Calculated properties

Crystal	Space group	Theory	ΔH_f [eV/atom]
tetragonal Mn4Os2TlTe2	I4/mmm	r²SCAN	-0.2